GeMoSi [No. 153] was studied in hybrid DFT (HSE06) (remark: without LO-TO splitting), where its maximum zone-center phonon frequency (no LO-TO splitting) equals 370 cm^-1.
Within DFT (PBEsol), Ge3SnSeTe3 [P4/mmm] (remark: without LO-TO splitting) is found to have a maximum zone-center phonon frequency (no LO-TO splitting) of 142 cm^-1.
Fe2Mn3 [No. 123] was studied in DFT (r2SCAN) (remark: doubtful: it relaxed to a cell whose proportions differ from the given one's by over 8%; without LO-TO splitting), where its maximum zone-center phonon frequency (no LO-TO splitting) equals 273 cm^-1.
Within MACE-MPA-0 (machine-learned potential), Hf2ZrPtS8 [C2/m] (remark: without LO-TO splitting) is found to have a maximum zone-center phonon frequency (no LO-TO splitting) of 317 cm^-1.
Within SG4, Ag2F6Sn [No. 162] (remark: without LO-TO splitting) is found to have a maximum zone-center phonon frequency (no LO-TO splitting) of 523 cm^-1.
GeSSnTe [No. 12] was studied in SevenNet-l3i5 (machine-learned potential) (remark: without LO-TO splitting), where its maximum zone-center phonon frequency (no LO-TO splitting) equals 176 cm^-1.
AlAs4In4P [No. 44] was studied in DFT (r2SCAN) (remark: without LO-TO splitting), where its maximum zone-center phonon frequency (no LO-TO splitting) equals 353 cm^-1.
AuLuNi4 [No. 216] (in the HfNi4Au lattice) was studied in DFT (PBEsol) (remark: without LO-TO splitting), where its maximum zone-center phonon frequency (no LO-TO splitting) equals 371 cm^-1.
YZn3Ru2 [Cmmm] (on the lattice of YZn3Co2) was studied in hybrid DFT (HSE06) (remark: without LO-TO splitting), where its maximum zone-center phonon frequency (no LO-TO splitting) equals 291 cm^-1.
GeMgN2 [No. 166] was studied in PET-MAD-S 1.6 (machine-learned potential) (remark: without LO-TO splitting), where its maximum zone-center phonon frequency (no LO-TO splitting) equals 986 cm^-1.
Within DFT (PBEsol), CoNi2Ru3 [No. 47] (in the Fe3CoNi2 lattice) (remark: without LO-TO splitting) is found to have a maximum zone-center phonon frequency (no LO-TO splitting) of 315 cm^-1.
In2GaAl3Sb6 [P3m1] was studied in DFT (PBEsol) (remark: without LO-TO splitting), where its maximum zone-center phonon frequency (no LO-TO splitting) equals 317 cm^-1.
Al3PdZr2 [No. 166] was studied in EAM (force field) (remark: doubtful: it relaxed to a cell whose proportions differ from the given one's by over 8%; without LO-TO splitting), where its maximum zone-center phonon frequency (no LO-TO splitting) equals 388 cm^-1.
La4Cu3Ge [Pmm2] (+2.4% biaxial strain in the (001) plane, other dimensions held) was studied in PET-MAD-S 1.6 (machine-learned potential) (remark: without LO-TO splitting), where its maximum zone-center phonon frequency (no LO-TO splitting) equals 154 cm^-1.
Within DFT (PBEsol), AuPd [I41/amd] (remark: without LO-TO splitting) is found to have a maximum zone-center phonon frequency (no LO-TO splitting) of 191 cm^-1.
AsMg2Pt3 [No. 166] was studied in DFT (r2SCAN) (remark: without LO-TO splitting), where its maximum zone-center phonon frequency (no LO-TO splitting) equals 283 cm^-1.